Simulation summary

Crystal & System & Method & Remark & log10(k_rev/s⁻¹) at 300 °C, per site at unit coverages \\
\hline
reaction H2* + Cl* → HCl* + H* on Ir(111) precovered with 5.8 I per nm² & lateral cell area: 1.03 nm² & harmonic transition-state theory on optB88-vdW//rev-vdW-DF2 & the same calculation in rev-vdW-DF2 missed its lab check on clean surfaces' barriers & 6.0 \\
bimolecular surface reaction of Al(CH3)3Cl and RuCl(CO)3 adsorbates to Ru(CH3)Cl(CO)3 and Al(CH3)2Cl adsorbates on the (0001) face of ruthenium & - & harmonic transition-state theory on RPBE//rev-vdW-DF2 & close to its periodic image, so may depend on the cell's size; the barrier may be far too high, as the path may not begin at the reactant's lowest pose; the path may not begin at the reactant's pose; only an estimate, as no saddle converged & 1.6 \\
CHOH(ads) → COH(ads) + H(ads) on Si-terminated PtSi(011) (axes b < a < c) & - & harmonic transition-state theory on rev-vdW-DF2 & this method missed its lab check on barriers; the surface itself rearranges & 3.6 \\
dissociation of adsorbed Mo(PF3)5 into adsorbed Mo(PF3)4 and PF3 on the Si-terminated Mo3Si(110) surface & - & harmonic transition-state theory on RPBE//rev-vdW-DF2 & - & -5.0 \\